First-principles data

glassy InGaZnO4, nearest metal to an H on metal at an O vacancy holding one H (charge -1; with two electrons trapped on metals) | LAK ΔSCF on r2SCAN geometries (remark: not checked against measurements; a learned potential made the glass; without the cell's charged background, about 0.2 eV higher per unit of positive charge; most sites may ionize in a larger cell; some sites include a lasting rearrangement of the glass; most sites are probably less stable than at charge +1) | ΔEB(In 3d) relative to the In average in the defect-free film (minimum of 13 In sites) -0.46 eV | In 3d BE shift vs. the defect-free film's In mean (highest of 13 sites occupied by In) 0.34 eV | relative In 3d binding energy (In mean in the defect-free film set to zero), mean across the 5 sites with 4 O + 1 H coordination -0.11 eV | relative In 3d binding energy (In mean in the defect-free film set to zero), mean across the 6 sites with 5 O + 1 H coordination -0.28 eV
non-crystalline HfO2 layer over a non-crystalline In3GaZn2O8 underlayer, In atom (bonded to 6 O at 2.16 to 2.29 Å; 1.8 Å into the amorphous In3GaZn2O8 from the interface) in a stack | HSE06 ΔSCF (remark: atoms' shifts narrowly missed their lab check; one small model of the interface) | core-level shift (CLS) of In 3d from its mean binding energy at interior sites of the amorphous In3GaZn2O8 0.29 eV
amorphous indium zinc oxide with an atomic In:Zn ratio of 1:5, In atom (neighbours O at 2.08, 2.09, 2.17, 2.18 and 2.25 Å; nearest metal Zn at 2.92 Å), defect-free, quenched sample 1 | LAK ΔSCF on r2SCAN geometries (remark: not checked against measurements; a learned potential made the glass) | core-electron binding energy shift ΔCEBE of In 3d from the In mean in the defect-free film -0.13 eV
amorphous In-Ga-Zn oxide (In:Ga:Zn = 2:3:1), In atom (with a share of the trapped electrons; neighbours O at 2.15, 2.17, 2.18, 2.22 and 2.31 Å; nearest metal Ga at 2.84 Å; 2.53 Å from the defect) at an O vacancy holding one H (charge -1; as H on metal; the missing O was bonded to 1 In and 2 Ga; nearest metals Ga at 1.6 Å, Ga at 2.2 Å, In at 2.5 Å, Ga at 2.7 Å and Ga at 3.5 Å) | r2SCAN ΔSCF (remark: not checked against measurements; a learned potential made the glass; it may ionize in a larger cell; metals trap two of the electrons, and in HSE06 such forms are almost never as stable as charge +1; without the cell's charged background, about 0.2 eV higher per unit of positive charge) | core-electron binding energy shift ΔCEBE of In 3d from the In mean in the defect-free film -0.12 eV
amorphous In2O3, nearest metal to an H on metal at an O vacancy holding two H (charge +2) | LAK ΔSCF on r2SCAN geometries (remark: not checked against measurements; a learned potential made the glass; without the cell's charged background, about 0.2 eV higher per unit of positive charge) | In 3d core-level shift (CLS) averaged over 4 In sites and referenced to the mean In binding energy in the defect-free film 0.29 eV | ΔEB(In 3d) relative to the In average in the defect-free film (minimum of 4 In sites) 0.05 eV | In 3d BE shift vs. the defect-free film's In mean (highest of 4 sites occupied by In) 0.47 eV
amorphous InGaZnO_x (In/Ga/Zn molar ratio 1/2/1), In atom (with a share of the trapped electrons; neighbours O at 2.17, 2.22, 2.35 and 2.37 Å; nearest metal Ga at 2.65 Å; 4.55 Å from the defect) at interstitial H (charge -1; as a hydroxyl; nearest metals Ga at 2.3 Å, Zn at 2.3 Å, In at 2.6 Å, Ga at 2.8 Å and Ga at 3.0 Å) | LAK ΔSCF on r2SCAN geometries (remark: not checked against measurements; a learned potential made the glass; it may ionize in a larger cell; metals trap two of the electrons, and in HSE06 such forms are almost never as stable as charge +1; without the cell's charged background, about 0.2 eV higher per unit of positive charge) | core-electron binding energy shift ΔCEBE of In 3d from the In mean in the defect-free film -0.66 eV
amorphous InGaZnO_x (In/Ga/Zn molar ratio 2/1/1), In atom (neighbours O at 2.06, 2.07, 2.07 and 2.13 Å; nearest metal In at 3.24 Å; 2.23 Å from the defect) at an O vacancy (charge +2; the missing O was bonded to 3 In; nearest metals In at 2.2 Å, In at 2.5 Å, Ga at 2.7 Å, Zn at 2.7 Å and Zn at 2.8 Å) | LAK ΔSCF on r2SCAN geometries (remark: not checked against measurements; a learned potential made the glass; includes a lasting rearrangement of the glass; without the cell's charged background, about 0.2 eV higher per unit of positive charge) | core-electron binding energy shift ΔCEBE of In 3d from the In mean in the defect-free film 0.68 eV
amorphous InGaZnO_x (In/Ga/Zn molar ratio 5/1/3), In atom (neighbours O at 2.10, 2.11, 2.12, 2.12 and 2.17 Å; nearest metal In at 3.03 Å), defect-free, quenched sample 2 | r2SCAN ΔSCF (remark: not checked against measurements; a learned potential made the glass) | core-electron binding energy shift ΔCEBE of In 3d from the In mean in the defect-free film -0.05 eV
amorphous InGaZnO_x (In/Ga/Zn molar ratio 4/2/3), In atom (neighbours O at 2.13, 2.14, 2.15, 2.24, 2.25 and 2.41 Å; nearest metal Ga at 3.04 Å), defect-free, quenched sample 6 | HSE06 ΔSCF on r2SCAN geometries (remark: not checked against measurements; a learned potential made the glass) | core-electron binding energy shift ΔCEBE of In 3d from the In mean in the defect-free film 0.30 eV
amorphous indium zinc oxide with an atomic In:Zn ratio of 1:1, In atom (neighbours O at 2.04, 2.06 and 2.10 Å; H at 1.75 Å; nearest metal Zn at 2.97 Å; 1.75 Å from the defect) at interstitial H (charge -1; as H on metal; nearest metals In at 1.7 Å, In at 1.9 Å, In at 2.7 Å, In at 2.8 Å and In at 3.4 Å) | HSE06 ΔSCF on r2SCAN geometries (remark: not checked against measurements; a learned potential made the glass; usually not the lowest form at this charge; without the cell's charged background, about 0.2 eV higher per unit of positive charge) | core-electron binding energy shift ΔCEBE of In 3d from the In mean in the defect-free film 0.44 eV
amorphous InGaZnO_x (In/Ga/Zn molar ratio 1/3/2), In atom (neighbours O at 2.03, 2.08, 2.10, 2.19 and 2.40 Å; nearest metal Ga at 2.93 Å), defect-free, quenched sample 1 | HSE06 ΔSCF on r2SCAN geometries (remark: not checked against measurements; a learned potential made the glass) | core-electron binding energy shift ΔCEBE of In 3d from the In mean in the defect-free film -0.13 eV
amorphous indium gallium oxide with an atomic In:Ga ratio of 3:1, In atom (with a share of the trapped electrons; neighbours O at 2.04, 2.11 and 2.16 Å; nearest metal In at 2.84 Å; 3.18 Å from the defect) at interstitial H (charge -1; as a hydroxyl; nearest metals In at 2.6 Å, In at 2.6 Å, In at 2.7 Å, Ga at 2.8 Å and Ga at 2.9 Å) | HSE06 ΔSCF on r2SCAN geometries (remark: not checked against measurements; a learned potential made the glass; it may ionize in a larger cell; metals trap two of the electrons, and in HSE06 such forms are almost never as stable as charge +1; without the cell's charged background, about 0.2 eV higher per unit of positive charge) | core-electron binding energy shift ΔCEBE of In 3d from the In mean in the defect-free film -0.59 eV
non-crystalline HfO2 layer over a non-crystalline InGaZnO4 underlayer, In atom (bonded to 5 O at 2.07 to 2.28 Å; 5.5 Å into the amorphous InGaZnO4 from the interface) in a stack | PBEsol ΔSCF on HSE06 geometries (remark: atoms' shifts narrowly missed their lab check; one small model of the interface) | core-level shift (CLS) of In 3d from its mean binding energy at interior sites of the amorphous InGaZnO4 0.04 eV | In 3d BE shift due to initial-state effects, relative to the average BE inside the a-InGaZnO4 layer 0.11 eV | final-state screening component of the In 3d XPS shift from the mean line in the bulk-like region of the amorphous InGaZnO4 -0.07 eV
amorphous In-Ga-Zn oxide (In:Ga:Zn = 5:1:6), In atom (neighbours O at 2.06, 2.06, 2.14, 2.15 and 2.18 Å; nearest metal Zn at 3.18 Å; 2.43 Å from the defect) at interstitial H (charge +1; as a hydroxyl; nearest metals Zn at 2.3 Å, In at 2.4 Å, In at 2.5 Å, Zn at 2.6 Å and In at 3.0 Å) | r2SCAN ΔSCF (remark: not checked against measurements; a learned potential made the glass; without the cell's charged background, about 0.2 eV higher per unit of positive charge) | core-electron binding energy shift ΔCEBE of In 3d from the In mean in the defect-free film 0.12 eV
non-crystalline HfO2 layer over a non-crystalline InGa3Zn2O8 underlayer, In atom (bonded to 4 O at 2.06 to 2.49 Å and 1 N at 2.17 Å; bonded to the added N; 6.0 Å into the amorphous InGa3Zn2O8 from the interface) at an O vacancy with added N (charge 0; spin moment 1 μB; 6.4 Å into the amorphous InGa3Zn2O8 from the interface) in a stack | r2SCAN ΔSCF on HSE06 geometries (remark: atoms' shifts narrowly missed their lab check; one small model of the interface; the mean of any spin-split line) | change in the same atom's In 3d binding energy on introducing the defect -0.21 eV
amorphous Al2O3 on amorphous InGaZn4O7, In atom (bonded to 6 O at 2.13 to 2.31 Å; 6.2 Å into the amorphous InGaZn4O7 from the interface) in a stack | PBEsol ΔSCF on HSE06 geometries (remark: atoms' shifts narrowly missed their lab check; one small model of the interface) | core-level shift (CLS) of In 3d from its mean binding energy at interior sites of the amorphous InGaZn4O7 -0.24 eV | In 3d BE shift due to initial-state effects, relative to the average BE inside the a-InGaZn4O7 layer -0.25 eV | final-state screening component of the In 3d XPS shift from the mean line in the bulk-like region of the amorphous InGaZn4O7 0.01 eV